First-principles data

Q: What does SevenNet-0 (machine-learned potential) give for Mg$_2$ZrGeO$_6$ (R3, #146)?
A: The G$_H$ is 69.93 GPa, the E$_{Hill}$ is 179.6 GPa, the single-crystal elastic constant C11 is 270.6 GPa, the single-crystal elastic constant C12 is 121.0 GPa, the single-crystal elastic constant C13 is 74.80 GPa and the single-crystal elastic constant C33 is 196.3 GPa.

Task: estimate the PBEsol result for RuAg (Cmmm, #65) (remark: doubtful).
Answer: spin polarisation near the Fermi level 3.52 %

Task: estimate the LDA result for CsRbFe$_4$As$_4$ (Cmmm, #65).
Answer: D(E$_F$) 0.989 states/eV per atom, spin polarisation near the Fermi level -61.35 % and largest local spin magnetic moment μ$_{spin}$ 0.739 Bohr magnetons

Q: What does LDA give for WCo$_3$PtNi$_3$ (P-4m2, #115)?
A: The density of states within about 0.2 eV of the Fermi energy is 1.155 states/eV per atom, the spin polarisation near the Fermi level is -37.07 % and the largest local spin magnetic moment μ$_{spin}$ is 0.827 Bohr magnetons.

Task: estimate the PBEsol result for Pb$_2$GeSe$_3$ (P-3m1, #164) (ordered P-3m1 structure with 17% unlike-atom pairs).
Answer: volume 25.9 Å³ per atom

Q: What does r²SCAN give for HfZr2TiN4 (P2/m) (+2.4% biaxial strain in the (001) plane)?
A: The a is 5.617 Å, the b is 3.254 Å, the c is 5.440 Å, the density is 8.276 g/cm3, the mean NN distance is 2.251 Å and the smallest first-neighbour distance of nitrogen is 2.233 Å.

Task: estimate the PBE+D4 result for Cd$_2$SSe (P3m1, #156) (external pressure of 1 GPa).
Answer: volume 26.5 Å³ per atom

Task: estimate the PBE result for Ta2Nb4AsP5 (Cm) (-1% uniaxial strain along [001]).
Answer: longest center-to-vertex distance in the P coordination polyhedron 2.563 Å and average transverse strain 0.367 %

Q: What does PBE give for zinc-blende GaAs (F-43m) (remark: doubtful: the gap is so narrow that the bands may be crossed or inverted)?
A: The theoretical lowest direct bandgap is 0.052 eV.
Measurements on it find a band gap of 1.42 eV (300 K, bulk).

Task: estimate the PBE result for GeSi$_2$N$_4$ (R3m, #160) (under uniaxial strain of -3% in the [0001] direction).
Answer: softest optical mode frequency at q = 0 (negative if unstable) 215.5 cm^-1 and ⟨ε$_∞$⟩ 5.739

Task: estimate the RPBE result for InGaPBi (P3m1, #156).
Answer: volume 30.8 Å³ per atom

Q: What does GFN1-xTB (tight binding) give for Sn3Si5 (R3m) (+2% biaxial strain in the (0001) plane)?
A: The volume is 26.5 Å³ per atom.